Computed values

- MoSi2-type Ti2Pd in I4/mmm, (110) surface, 8.8 Å film: LDA work function 3.87 eV
- Al₂Ti, slab model of the (001) surface, about 12 Å thick, with platinum in place of the outermost aluminum: PBE work function 3.91 eV
- (0001) C40 vanadium disilicide surface in P6₄22, 4.2-Å-thick slab: r²SCAN (remark: doubtful: it includes the strain energy of another functional's geometry) surface energy 2.22 J/m²
- C15 W₂Hf, neutral O at an interstitial site, 24-atom simulation cell: PBE density of states within about 0.4 eV of the Fermi level 0.457 states/eV per atom
- (110) CsCl-type rubidium iodide surface, 15.4-Å-thick slab: PBEsol mean distance to the nearest neighbour 3.738 Å, distance between the film's outermost nuclei 12.36 Å, shortest distance between two atoms 3.699 Å
- Mg₄P₂Se in P4/mmm, Cl dopant on a Se site, sublattice concentration 1/4: r²SCAN density of states within about 0.4 eV of the Fermi level 0.307 states/eV per atom
- hexagonal WSi2 in P6422, (0001) surface, 6.6 Å film: rVV10 work function 4.56 eV [experiment: WSi2 (I4/mmm): work function 4.7 eV (approximate mid-value of reported values)]
- Zn₃MgO₄ in I4̄2m, In dopant on a Zn site (site 2 of 2), sublattice concentration 1/12: PBE+D3 substitution energy 0.86 eV